First-principles data

Formula; Symmetry; Method; Remark; Mixing energy relative to Cd₂Zn₂STe₃ and Cd₂Zn₂SSe₃ in the Amm2 structure [meV per atom]
ordered Cd₀.₅Zn₀.₅S₀.₂₅Te₀.₅Se₀.₂₅; Pm, no. 6; LDA; doubtful: it includes the strain energy of another functional's geometry; 14.34